Computed values

Formula & Symmetry & System & Method & Result \\
\hline
SnHfS$_{4}$ & C2/m & neutral native S interstitial (S$_{i}$), calculated in a cell of 36 atoms & HSE06+D3(BJ) & calculated widest gap near the Fermi level 1.435 eV; calculated gap between filled and empty levels 1.435 eV \\
In2Si2O7 & C2/m & Ta substituting for In, 1 in 6 & GW (G₀W₀@r²SCAN) & calculated widest gap near the Fermi level 2.761 eV; calculated gap between filled and empty levels 2.344 eV \\
strontium aluminum niobate & Fm$\bar{3}$m & substitutional Zn on the Al site (Zn$_{Al}$), 1-in-4 replacement & DD-RSH-CAM & calculated widest gap near the Fermi level 4.262 eV; calculated gap between filled and empty levels 0.000 eV; largest spin moment on one atom 0.169 μB \\
Sr$_{3}$RaS$_{4}$ & Cmmm & substitutional Y on the Sr site (Y$_{Sr}$) (site 2 of 2), 16.7% Y doping & HSE06 & calculated widest gap near the Fermi level 2.876 eV; calculated gap between filled and empty levels 0.000 eV \\